When the initial uptake of bis(ethylcyclopentadienyl)ruthenium after the inhibitor aniline (100 Pa; a layer with a one-molecule gap in each cell wherever it stays) on wurtzite CoO(0001) with 5.7 bridging OH per nm² (a model of cobalt's native oxide) versus methylated amorphous SiO2 (a model of SiOCH), with 2.8 Si-CH3 and 1.4 OH per nm² (precursor at 10 Pa) is calculated with transition-state theory on r²SCAN+rVV10 (no better than guessing on published processes) (remark: this method missed its lab check on sticking probabilities; first steps on ideal surfaces, not a film's selectivity; one patch of a glass that a learned potential made; the limits are for a further step that takes 1 s or no time; the slab may have a lower form; this approach missed its lab check on selectivity; uptake on SiOCH is rough; uptake on oxidised Co is rough), the lower limit of the base-10 logarithm of the rate of uptake on oxidised Co relative to that on SiOCH at 150 °C is -5.7 and the upper estimate of the log10 relative uptake rate, surface-oxidized Co versus SiOCH, at 150 °C is -1.8.